Calculated properties

crystal	symmetry	theory	remark	magnitude of the spin-spiral wave vector q [° per nm]	spin-spiral wavelength λ [Å]	angle away from parallel or antiparallel alignment for the spiral's nearest rotating spins [degrees]
Sr₂Mn₂AsP₂H	Cmcm	DFT-r2SCAN	-	201	18	47
MnMoBO₄	Pnma	r²SCAN+U	with a gain too small to trust	168	21	51
CoCrO₄H₂	R3̄m	r²SCAN+U	with a gain too small to trust	413	9	60
LiCuVO₄ (lithium copper vanadate)	Imma	DFT-r2SCAN	with a gain too small to trust	249	14	71